* cubic Sc2O3 (Ia-3), N on O's site next to Zr on Sc's site, charge -2, C1 symmetry: HSE06 at r2SCAN's lattice average N–Sc bond length over 3 bonds to the defect N 2.091 Å